compound & symmetry & method & remark & result \\
\hline
Hf2MoIr & Fm-3m & r2SCAN meta-GGA & - & 11 component of the elastic stiffness tensor in Voigt notation 347 GPa; 12 component of the elastic stiffness tensor in Voigt notation 128 GPa; 44 component of the elastic stiffness tensor in Voigt notation 76.4 GPa \\
Mn2V3SbP6O24 & No. 1 & r2SCAN+U & - & number of 3d electrons per manganese atom in filled states 5.1; centroid of the occupied Mn 3d PDOS (E_VBM = 0) -3.37 eV; number of 3d electrons per vanadium atom in filled states 3.0; centroid of the occupied V 3d PDOS (E_VBM = 0) -2.39 eV; number of 5s electrons per antimony atom in filled states 0.7; centroid of the occupied Sb 5s PDOS (E_VBM = 0) -12.15 eV \\
Zn2Mg2Sr & No. 12 & r2SCAN meta-GGA & - & Zn–Zn nearest-neighbor distance 2.58 Å; distance between the nearest magnesium and zinc atoms 2.76 Å; distance between the nearest strontium and zinc atoms 3.25 Å \\
InIrZr & No. 189 & r2SCAN meta-GGA & - & interband ε2 at 3 eV 22; interband ε2 at 5 eV 13 \\
CuNiFe2 & No. 99 & r2SCAN meta-GGA & - & PDOS(EF) of iron 3d orbitals per eV per atom of Fe 0.58; PDOS(EF) of nickel 3d orbitals per eV per atom of Ni 0.72; PDOS(EF) of copper 3d orbitals per eV per atom of Cu 0.19 \\
Sc4CS3 & No. 65 & r2SCAN meta-GGA & metallic, and in good metals electrons carry most of the heat & electronic part of the thermal conductivity at room temperature derived from the electrical resistivity via the W–F law 27 W/m-K; K/G 1.39; vl 7.90 km/s; transverse sound velocity 4.78 km/s; mean sound velocity vm 5.29 km/s; θD 618 K; amorphous limit of the lattice thermal conductivity 1.5 W/m-K \\
LaGaSb2 & C2221 & r2SCAN+rVV10 & - & volume-normalised absorption cross-section of a small spherical particle in water over 400–700 nm 12 μm²/μm³; volume-normalised absorption cross-section of a small spherical particle in water over 700–1350 nm 5.1 μm²/μm³ \\
OsRb4O4 & No. 87 & r2SCAN shifted to the HSE06 gap & - & computed absorption onset energy minus bandgap 0.62 eV; optical absorption edge at 10 μm⁻¹ (direct transitions only) 2.97 eV; optical absorption coefficient for vertical transitions at a wavelength of 589 nm 0.00 per μm; ideal PCE at 0.5 μm absorber thickness (direct transitions only) 2.8 % \\
NiSr2SbO6 & No. 12 & r2SCAN+U & - & modulus of the Ni atomic spin moment with SO coupling 1.20 μB; net spin magnetisation including spin-orbit coupling 1.00 μB per formula unit \\
Cs2RbK2CuSb2 & R-3m & r2SCAN+rVV10 & - & K0 18 GPa \\
IrRh4Fe5 & No. 123 & r2SCAN+SOC & - & MCA constant 0.44 MJ/m³; magnetocrystalline anisotropy energy 0.073 meV per magnetic atom; μ₀H_a 0.57 T; magnetic hardness parameter √(K/(μ₀M_s²)) 0.39; upper bound on (BH)_max 612 kJ/m³; spin magnetisation 1.92 T \\
Mg3Cs2H8 & No. 12 & r2SCAN shifted to the HSE06 gap & - & n (λ = 589 nm, E at 9° to c) 1.78; refractive index (589 nm, nearly ⊥ bc plane) 1.80; index of refraction along b at a wavelength of 589 nm 1.81 \\
RuCr3Zr2 & No. 63 & r2SCAN meta-GGA & - & magnetisation μ0M 0.28 T; spin polarisation P(EF) -31 % \\
Ba2LiNaBr6 & No. 14 & r2SCAN+rVV10 & - & heat of formation -2.23 eV atom⁻¹ \\
AcBaPSe & No. 160 & r2SCAN+rVV10 shifted to the HSE06 gap & - & zero-frequency electronic refractive index 2.64; high-frequency dielectric constant ε∞ 6.97; 589 nm refractive index 3.01; long-wavelength Δn 0.061; Δn(589 nm) 0.013; optical absorption edge at 1 μm⁻¹ (direct transitions only) 1.66 eV \\
ScMgRhCu & F-43m & r2SCAN meta-GGA & - & shear modulus 33.8 GPa; Young's modulus 92.0 GPa; Poisson ratio (ν) 0.36; ρ_calc 6.17 g cm⁻³; bulk modulus under hydrostatic loading 110 GPa; universal elastic anisotropy (AU) 1.0 \\
MoCeLi2O4 & No. 119 & r2SCAN+U & - & me* in the ab plane 0.47 m_e \\
Cu2Pt3Y & No. 191 & r2SCAN meta-GGA & - & heat of formation -0.66 eV atom⁻¹ \\
C40 NbGe2 & - & r2SCAN meta-GGA & - & mean net atomic charge of Nb from Bader analysis 0.97 e; mean net atomic charge of Ge from Bader analysis -0.48 e \\
Ge2SiO6 & No. 72 & r2SCAN shifted to the HSE06 gap & - & optical absorption edge at 1 μm⁻¹ (direct transitions only) 6.82 eV; computed absorption onset energy minus bandgap 0.92 eV; optical absorption edge at 10 μm⁻¹ (direct transitions only) 7.20 eV; optical absorption coefficient for vertical transitions at a wavelength of 589 nm 0.00 per μm; ideal PCE at 0.5 μm absorber thickness (direct transitions only) 0.0 % \\
LiCoSe2O8 & No. 12 & HSE06 hybrid DFT & - & largest magnitude of the magnetisation integrated over one Co-centred atomic sphere 3.12 μB; largest magnitude of the magnetisation integrated over one O-centred atomic sphere 0.10 μB \\
VScY2O6 & No. 146 & r2SCAN+U & - & Néel temperature 0.86 K; T_MFA 1.4 K; ΘCW -0.98 K; total magnon bandwidth W_mag 0.68 meV; maximum spin-wave velocity 0.27 km/s; minimum spin-wave velocity 0.13 km/s \\
PaNi3O6 & No. 146 & r2SCAN+U & - & distance between the nearest nickel and oxygen atoms 1.96 Å; distance between the nearest protactinium and oxygen atoms 2.16 Å \\
Al2BeSiN4 & No. 121 & HSE06 hybrid DFT & - & computed energy band gap 4.69 eV \\